Al6AuGe4La2 (10-11) surface [R-3m], film 7.3 angstroms in thickness; r2SCAN+SOC; work function φ 3.48 eV